Calculated properties

According to HSE06, a pair made of a H interstitial defect and a P vacancy in zinc-blende GaP (F$\bar{4}$3m) (charge +1, spin 1/2, about Cs symmetry, nucleus: P with 4 Ga at 2.34 to 2.36 Å, 2.34 Å from the atom with the most spin) (remark: this charge is never the stable one; the isotropic part lacks core polarization) has a smallest-magnitude principal value of the ³¹P hyperfine tensor of 81.7 MHz, a median-magnitude eigenvalue of A(³¹P) of 85.8 MHz and a ³¹P A-tensor principal component of greatest magnitude of 144 MHz.
According to r2SCAN+rVV10, bare m-ZrO$_{2}$(001) + 0.9 HBr(ads)/nm² in a rearranged geometry (1.07 nm² cell) has a mean Bader charge per added bromine atom bonded to 2 Zr of -0.68 e and a mean Br-Zr bond length for added Br bonded to 2 Zr of 2.810 Å.
According to r2SCAN with HSE06 band edges, a Fe interstitial defect in wurtzite BeO (P6$_{3}$mc) (in the growth that favours it most, with chemical potentials relative to the elements of 0 eV for Fe) (remark: a lower state may be missing; an unsure finite-size correction; not checked against measurements) has a defect formation energy ΔH$_{D}$,q (q = +4, E$_{F}$ = E$_{V}$) of -2.21 eV, a defect formation energy ΔH$_{D}$,q (q = -3, E$_{F}$ = E$_{V}$) of 35.80 eV and a defect formation energy ΔH$_{D}$,q (q = -4, E$_{F}$ = E$_{V}$) of 45.12 eV.
According to LC-ωPBE-D3(BJ)/SMD//B3LYP-D4, Ge–O bond cleavage of the Ge(GeH$_{3}$)$_{3}$–OGeH$_{3}$ cluster (native GeOx model) by H$_{3}$PO$_{4}$ in water (3 further explicit waters, etchant at 1 mol/L, an alternative to the lowest path found, direct path with no adduct) (remark: this method missed its lab check) has a ΔG‡(25 °C, largest rise from reactants or any earlier minimum) of 58.6 kJ/mol.
At the HSE06 level, vanadium (V, which isn't a vacancy) on Bi's site in rhombohedral Bi2Se3 (R-3m) (remark: spin-orbit coupling matters here, and is left out; less sure for a partly filled d or f shell; this method missed its lab check) shows an ε(0/-1) − E$_{v}$ of 0.55 eV and an E$_{c}$ − ε(0/-1) of 0.29 eV.
At the r²SCAN level, Re replacing In in bixbyite In$_{2}$O$_{3}$ (charge +4, on the In site with 6 O at 2.13 to 2.23 Å) shows a 4-atom average of the O net atomic charge (Bader) at 1.8 Å from the defect center of -1.04 e, a 2-atom average of the O net atomic charge (Bader) at 2.1 Å from the defect center of -1.21 e, a 6-atom average of the In net atomic charge (Bader) at 3.5 Å from the defect center of 1.93 e, a 2-atom average of the O net atomic charge (Bader) at 3.8 Å from the defect center of -1.26 e and a q$_{Bader}$(In) for one atom 3.9 Å from the defect center of 1.94 e.
According to r2SCAN ΔSCF, a pair made of La replacing Zr and Ga replacing Hf in ordered Hf$_{0.5}$Zr$_{0.5}$O$_{2}$ (Pc) (polar orthorhombic phase, Hf and Zr in alternate (001) planes, charge -2, atom: Ga with 6 O at 1.88 to 2.44 Å, part of the defect) (remark: such values missed their lab check, which had only other elements) has a Ga 2p core-level shift with respect to Ga_Hf in the -1 charge state of -0.20 eV, an initial-state component of the Ga 2p XPS chemical shift, referenced to gallium substituting for hafnium in the -1 charge state of -0.21 eV and a Ga 2p XPS shift due to final-state effects (referenced to gallium substituting for hafnium in the -1 charge state) of 0.01 eV.
According to r2SCAN on HSE06 geometries, a pair made of a Cu interstitial defect and Zr replacing Hf in monoclinic HfO$_{2}$ (P2$_{1}$/c) (charge 0, spin 1/2, about C1 symmetry, nucleus: O with 1 Cu at 1.95 Å and 3 Hf at 2.11 to 2.17 Å, 4.03 Å from the atom with the most spin) (remark: this charge is never the stable one; in a test radical the isotropic part was over 25% off the all-electron value) has a ¹⁷O A$_{iso}$ of -29.2 MHz and an axial component of the ¹⁷O hyperfine tensor, (A∥ − A$_{iso}$)/2 of -9.90 MHz.